DFT results

| crystal | symmetry | case | method | remark | result |
|---|---|---|---|---|---|
| MnFe2Ni3 intermetallic | P4/mmm | +0.5% biaxial strain in the (001) plane | GGA-PBEsol | - | density of states N(E) averaged over approximately E_F ± 0.2 eV 1.019 states/eV per atom; degree of spin polarisation around E_F 23.49 %; maximum local spin moment 2.497 Bohr magnetons; strain energy 0.483 meV atom⁻¹; average in-plane stress (σ_xx + σ_yy)/2 (tensile > 0) 1.585 GPa |
| lead niobium zirconium oxide Pb2NbZrO6 | Fm-3m | +1.5% uniaxial strain along [110] | GGA-PBE | - | density of states N(E) averaged over approximately E_F ± 0.2 eV 0.388 states/eV per atom; strain energy 0.805 meV atom⁻¹; uniaxial stress (+ tensile, − compressive) 1.257 GPa |
| TiNbRu2 | Fm-3m | - | optB88-vdW | doubtful | density of states N(E) averaged over approximately E_F ± 0.2 eV 0.918 states/eV per atom |
| iron cobalt nickel boride FeCoNi2B4 | Pm | - | GGA-PBE | - | density of states N(E) averaged over approximately E_F ± 0.2 eV 0.390 states/eV per atom |
| GaBAsSb | R3m | - | rev-vdW-DF2 | - | density of states N(E) averaged over approximately E_F ± 0.2 eV 0.371 states/eV per atom; Fermi-surface average of v_F 8.629 10⁵ m/s |
| lanthanum nickel germanide LaNi2Ge2 | I4/mmm | - | LDA | - | density of states N(E) averaged over approximately E_F ± 0.2 eV 0.833 states/eV per atom |
| SrFeNO2 | P4/mmm | - | r²SCAN | - | density of states N(E) averaged over approximately E_F ± 0.2 eV 0.432 states/eV per atom; degree of spin polarisation around E_F 47.05 %; maximum local spin moment 2.855 Bohr magnetons |
| chromium heminitride (Cr2N) | P-31m | on the lattice of Ta2N | GGA-PBEsol | - | density of states N(E) averaged over approximately E_F ± 0.2 eV 1.377 states/eV per atom; degree of spin polarisation around E_F 25.47 %; maximum local spin moment 0.634 Bohr magnetons |
| LaCo2GeSi | I4mm | -2.25% biaxial strain in the (110) plane | GGA-PBE | - | density of states N(E) averaged over approximately E_F ± 0.2 eV 0.897 states/eV per atom; strain energy 12.29 meV atom⁻¹; average in-plane stress (σ_xx + σ_yy)/2 (tensile > 0) -4.854 GPa |
| cobalt hafnium silicide Co2HfSi2 | I4/mmm | +2.4% uniaxial strain along [001] | GGA-PBEsol | - | density of states N(E) averaged over approximately E_F ± 0.2 eV 0.463 states/eV per atom; strain energy 6.244 meV atom⁻¹; uniaxial stress (+ tensile, − compressive) 6.610 GPa |
| Ga2B2N3P | Pmm2 | - | vdW-DF-cx | - | density of states N(E) averaged over approximately E_F ± 0.2 eV 0.184 states/eV per atom |
| 1T-platinum(IV) selenide | - | +1.5% shear strain between [1-100] and [0001] | r2SCAN+rVV10 | - | density of states N(E) averaged over approximately E_F ± 0.2 eV 0.199 states/eV per atom |
| lithium gold copper selenide LiAu2CuSe2 | P-6m2 | - | GGA-PBEsol | doubtful | density of states N(E) averaged over approximately E_F ± 0.2 eV 0.172 states/eV per atom |
| niobium tin sulfide NbSnS4 | - | 2D form | GGA-PBEsol | - | density of states N(E) averaged over approximately E_F ± 0.2 eV 0.449 states/eV per atom |
| europium zinc antimonide EuZn2Sb2 | P-3m1 | at 6 GPa | LDA+U | doubtful | density of states N(E) averaged over approximately E_F ± 0.2 eV 0.099 states/eV per atom; degree of spin polarisation around E_F 27.77 % |
| ordered Ni2Ge0.5Si0.5 | P-6m2 | - | GGA-PBE | - | density of states N(E) averaged over approximately E_F ± 0.2 eV 0.603 states/eV per atom |
| BaSc2ZrS4 | C2/m | -0.75% biaxial strain in the (001) plane | GGA-PBEsol | - | density of states N(E) averaged over approximately E_F ± 0.2 eV 0.378 states/eV per atom |
| ZrTi3Te4P2 | - | 2D form, +1.5% biaxial strain in its plane | PW91 | - | density of states N(E) averaged over approximately E_F ± 0.2 eV 0.393 states/eV per atom |
| tantalum tungsten arsenide TaWAs2 | Pmm2 | -1.2% biaxial strain in the (100) plane | GGA-PBEsol | - | density of states N(E) averaged over approximately E_F ± 0.2 eV 0.396 states/eV per atom; Fermi-surface average of v_F 4.381 10⁵ m/s; strain energy 5.738 meV atom⁻¹; average in-plane stress (σ_xx + σ_yy)/2 (tensile > 0) -4.774 GPa |
| SbNbS4 | Cmmm | - | GGA-PBE | - | density of states N(E) averaged over approximately E_F ± 0.2 eV 0.296 states/eV per atom |
| InGaNSb | P3m1 | +3% biaxial strain in the (0001) plane | GGA-PBE | - | density of states N(E) averaged over approximately E_F ± 0.2 eV 0.187 states/eV per atom; average in-plane stress (σ_xx + σ_yy)/2 (tensile > 0) 3.286 GPa |
| GePb3C3Sn | Pm | - | MS2 | - | density of states N(E) averaged over approximately E_F ± 0.2 eV 0.174 states/eV per atom |
| Ge3C | P3m1 | at 12 GPa | GGA-PBE | - | density of states N(E) averaged over approximately E_F ± 0.2 eV 0.174 states/eV per atom |
| tantalum rhenium sulfide TaReS4 | P-6m2 | at 6 GPa | rev-vdW-DF2 | - | density of states N(E) averaged over approximately E_F ± 0.2 eV 0.761 states/eV per atom |